First-principles data

Task: estimate the scalar-relativistic LDA result for an isolated pair of neutral Sb and Ir atoms (lowest electronic state found, classical scattering by the repulsive part of the potential, by centre-of-mass energy) (remark: not checked against measurements).
Answer: σm at 100 eV 5.57 Å², σm at 300 eV 3.72 Å², σm at 1000 eV 2.15 Å² and σm at 3000 eV 1.22 Å²

Task: estimate the scalar-relativistic r2SCAN result for an isolated pair of neutral Ne and Na atoms (lowest electronic state found, classical scattering by the repulsive part of the potential, by centre-of-mass energy) (remark: not checked against measurements).
Answer: σm at 100 eV 2.26 Å², σm at 300 eV 1.05 Å², σm at 1000 eV 0.438 Å² and σm at 3000 eV 0.172 Å²

Task: estimate the scalar-relativistic Hartree-Fock result for the Ru + Hg system (two neutral atoms in free space) (CM-frame energies, classical scattering off the repulsive wall of the lowest electronic state found) (remark: not checked against measurements).
Answer: σm at 100 eV 5.62 Å², σm at 300 eV 3.56 Å², σm at 1000 eV 2.07 Å² and σm at 3000 eV 1.17 Å²

Task: estimate the scalar-relativistic Hartree-Fock result for the Ge + La system (two neutral atoms in free space) (CM-frame energies, classical scattering off the repulsive wall of the lowest electronic state found) (remark: not checked against measurements).
Answer: σm at 100 eV 5.19 Å², σm at 300 eV 3.16 Å², σm at 1000 eV 1.73 Å² and σm at 3000 eV 0.905 Å²

Task: estimate the scalar-relativistic Hartree-Fock result for an isolated pair of neutral Br and Cd atoms (lowest electronic state found, classical scattering by the repulsive part of the potential, by centre-of-mass energy) (remark: not checked against measurements).
Answer: σm at 100 eV 4.78 Å², σm at 300 eV 3.04 Å², σm at 1000 eV 1.71 Å² and σm at 3000 eV 0.890 Å²

Task: estimate the scalar-relativistic LDA result for the Be + Zn system (two neutral atoms in free space) (CM-frame energies, classical scattering off the repulsive wall of the lowest electronic state found) (remark: not checked against measurements).
Answer: σm at 100 eV 1.77 Å², σm at 300 eV 0.943 Å², σm at 1000 eV 0.395 Å² and σm at 3000 eV 0.156 Å²

Task: estimate the scalar-relativistic r2SCAN result for the Br + W system (two neutral atoms in free space) (CM-frame energies, classical scattering off the repulsive wall of the lowest electronic state found) (remark: not checked against measurements).
Answer: σm at 100 eV 4.91 Å², σm at 300 eV 3.14 Å², σm at 1000 eV 1.76 Å² and σm at 3000 eV 0.982 Å²

Task: estimate the scalar-relativistic CCSD(T) result for the B + In system (two neutral atoms in free space) (CM-frame energies, classical scattering off the repulsive wall of the lowest electronic state found) (remark: not checked against measurements).
Answer: σm at 100 eV 2.57 Å², σm at 300 eV 1.45 Å², σm at 1000 eV 0.672 Å² and σm at 3000 eV 0.285 Å²